Computed values

Calculations on Y2Sc2SeS3 (Pm, #6) with MACE-MPA-0 (machine-learned potential) yield a formation energy of -1.82 eV per atom.
With DFT-HSE06, we obtain for NbIrCuAl (F-43m) a formation energy of -0.63 eV per atom.